DFT results

cubic diamond (C), titanium interstitial, neutral / GGA-PBEsol (remark: from a small supercell, whose images affect the defect strongly) / distance from Ti to C (the 8th to 10th nearest C) 2.04 Å / stretching force constant between Ti and C (the 8th to 10th nearest C) 15.4 eV/Å²